- LaRuSi2 (P21/m), (010) surface, 8.2 Å film: HISS+SOC (remark: doubtful: it includes the strain energy of another functional's geometry) surface energy σ 1.59 J m⁻²